{"compound": "indium(III) arsenide", "system": "H at an interstitial site (H(i)), charge +1", "method": "HSE06", "d_NN(H–As) [angstrom]": 1.53, "d_NN(H–In) [angstrom]": 2.13, "distance from H to each of its 2nd to 4th closest In neighbours [angstrom]": 3.33}